MACE-MPA-0 (machine-learned potential) run on Pd3Al [Pm-3m] (remark: without LO-TO splitting) finished: highest Γ-point phonon frequency = 215 1/cm